| formula | symmetry | system | method | computed bandgap energy [eV] |
|---|---|---|---|---|
| TaNb2Au6 | R-3m, #166 | at 6 GPa | HSE06 hybrid DFT | 0.0 |